First-principles data

compound, symmetry, theory, refractive index at 589 nm for light polarized along b, n(589 nm) at 47° from the a axis, refractive index at 29° from [001] at a wavelength of 589 nm
Tl3Ac2BiS6, C2/m, r2SCAN shifted to the HSE06 gap with spin–orbit coupling, 3.52, 3.58, 3.75